Formula & Space group & Method & Enthalpy of formation [eV atom⁻¹] \\
\hline
orthorhombic manganese iron oxide Mn2FeO5 & #63 & r2SCAN+rVV10 & -1.9 \\
monoclinic Ca-Zn-Ga compound Ca2ZnGa3 & #8 & DFT (r2SCAN) & -0.5 \\